Computed values

At the MACE-MPA-0 (machine-learned potential) level, Al2FeSc6 [P-62m, No. 189] shows a lowest Γ-point phonon frequency excluding acoustic modes (imaginary reported as negative) of 69.94 cm^-1.

According to rVV10, Sn4Se5S3 [Pm, No. 6] has a lowest Γ-point phonon frequency excluding acoustic modes (imaginary reported as negative) of 23.95 cm^-1.